We ran r2SCAN on YMg<sub>3</sub>Ru in #11 and found that its mean Bader charge (Y) is 1.44 e, its mean Bader charge (Mg) is 0.80 e and its mean Bader charge (Ru) is -3.84 e.

When RbAgThS3 in Cmcm is calculated with r2SCAN+rVV10, the mean Bader charge (Rb) is 0.83 e, the mean Bader charge (Ag) is 0.25 e, the mean Bader charge (Th) is 2.34 e and the mean Bader charge (S) is -1.14 e.

We ran r2SCAN+rVV10 on Y<sub>6</sub>SnSe<sub>5</sub> in #12 and found that its mean Bader charge (Y) is 1.70 e, its mean Bader charge (Sn) is -2.05 e and its mean Bader charge (Se) is -1.63 e.

We ran r2SCAN on TlSmW<sub>2</sub>O<sub>8</sub> in #15 and found that its mean Bader charge (Tl) is 0.85 e, its mean Bader charge (Sm) is 2.30 e, its mean Bader charge (W) is 3.07 e and its mean Bader charge (O) is -1.16 e.

When Sc<sub>7</sub>Sn<sub>3</sub>C<sub>2</sub> in #65 is calculated with r2SCAN, the mean Bader charge (Sc) is 1.51 e, the mean Bader charge (Sn) is -1.96 e and the mean Bader charge (C) is -2.33 e.

When Zn<sub>9</sub>In<sub>3</sub>Ga<sub>2</sub> in #71 is calculated with r2SCAN, the mean Bader charge (Zn) is -0.06 e, the mean Bader charge (In) is 0.28 e and the mean Bader charge (Ga) is -0.13 e.

We ran r2SCAN+rVV10 on C7H11Cl4N2Sb in C2/c and found that its mean Bader charge (N) is -1.32 e, its mean Bader charge (H) is 0.12 e, its mean Bader charge (Sb) is 1.69 e, its mean Bader charge (C) is 0.31 e and its mean Bader charge (Cl) is -0.63 e.

We ran r2SCAN on NbVW6 in Cmmm and found that its mean Bader charge (Nb) is 0.76 e, its mean Bader charge (V) is 0.86 e and its mean Bader charge (W) is -0.27 e.